Q: What does DFT-r2SCAN give for Th3P4-type N₄Ti₃ (space group I4̄3d)?
A: The V/N is 9.1 Å³/atom.

Task: estimate the mTASK result for BaBr₂I₂Sr (space group Pmn2₁).
Answer: hole conductivity effective mass (directional harmonic mean) 1.093 m0

Task: estimate the DFT-r2SCAN result for SiSn₃ (space group Pmma).
Answer: V/N 31.1 Å³/atom

Q: What does DFT-r2SCAN give for Ta2Nb2Pt (space group Cm)?
A: The V/N is 17.4 Å³/atom.

Q: What does DFT-r2SCAN give for PbSb₃Y₄Zr₄ (space group I4mm)?
A: The E_form is -0.87 eV per atom.

Task: estimate the DFT-PBEsol result for Ta2NbMo3C3 (space group P3m1).
Answer: DOS within ~0.2 eV of EF 0.354 states/eV per atom, Hill-averaged shear modulus GH 157.6 GPa, Young's modulus E in the Hill approximation 396.2 GPa, elastic constant C11 513.6 GPa, elastic constant C12 131.6 GPa and elastic constant C13 164.9 GPa

Q: What does DFT-HSE06 give for Hg₂Mg₃S₄Se₂Zn (space group Pm)?
A: The largest normal-mode wavenumber at the simulation cell's Brillouin-zone center is 343.0 cm⁻¹ and the energy of mixing ΔE_mix (reference states: HgZn₂S₂Se and HgMg₂S₂Se, both in space group R3m) is 3.577 meV per atom.

Task: estimate the DFT-PBEsol result for AuPtTi (space group P4/nmm) (remark: without LO-TO splitting).
Answer: highest optical phonon frequency at Γ 267 cm⁻¹

Q: What does DFT-r2SCAN give for Rh2Sn3Pb (space group Fmm2) (at 3 GPa)?
A: The DOS within ~0.2 eV of EF is 0.378 states/eV per atom.

Q: What does SevenNet-l3i5 (machine-learned potential) give for IrLiTe₂ (space group P3̄m1)?
A: The elastic constant C44 is 28.08 GPa, the νH is 0.270, the polycrystalline longitudinal elastic wave velocity vl is 2.796 km/s, the polycrystalline shear wave velocity is 1.571 km/s and the θD from elastic constants is 186.3 K.

Q: What does DFT-r2SCAN give for S₅Se₅Sn₄Zr (space group P3m1)?
A: The computed minimum direct band gap is 1.216 eV.

Q: What does SOGGA give for Cl₆HgNa₂Pb (space group R3)?
A: The direction-averaged optical dielectric constant is 3.866, the orientationally averaged refractive index in the long-wavelength limit is 1.966 and the refractive index difference ne − no is 0.013.

Q: What does PET-OMat-S (machine-learned potential) give for Al₃As₂Sb (space group Imm2)?
A: The E_form is -0.35 eV per atom.

Task: estimate the DFT-r2SCAN result for cotunnite (PbCl2) (space group Pnma) (at 2 GPa).
Answer: largest Pb–ligand distance in the first coordination shell 3.033 Å and relative volume change -5.699 %

Task: estimate the PBEsol+SOC result for Al₄Ti₅Y (space group P4/mmm).
Answer: computed VBM–CBM gap 0.00 eV

Task: estimate the DFT-PBEsol result for AsGa₄P₂Sb (space group P3m1).
Answer: lowest optical-branch frequency at the BZ center (negative for an imaginary mode) 40.26 cm⁻¹

Task: estimate the DFT-HSE06 result for ScPdF6 (space group P-1).
Answer: DOS within ~0.2 eV of EF 0.482 states/eV per atom

Task: estimate the DFT-PBEsol result for CsKBi2O4 (space group C2) (remark: without LO-TO splitting).
Answer: highest optical phonon frequency at Γ 538 cm⁻¹

Q: What does PET-OMat-S (machine-learned potential) give for AgCo₄ZnZr₄ (space group C2/m)?
A: The E_form is -0.28 eV per atom.

Task: estimate the AM05 result for Hf₂OZr₂ (space group P4/mmm).
Answer: DOS within ~0.2 eV of EF 0.719 states/eV per atom

Q: What does r2SCAN+D3(BJ)-ATM give for BiNa₇O₆ (space group R3)?
A: The V/N is 13.4 Å³/atom.

Task: estimate the DFT-HSE06 result for Y4Au3Zn (space group P4/mmm).
Answer: lowest optical-branch frequency at the BZ center (negative for an imaginary mode) 42.93 cm⁻¹

Q: What does HISS give for K2NaLiZn2Se4 (space group C222)?
A: The computed minimum direct band gap is 2.961 eV.

Q: What does LMBJ give for Si2CN4 (space group Aea2) (-2.4% uniaxial strain along [100])?
A: The computed minimum direct band gap is 6.088 eV.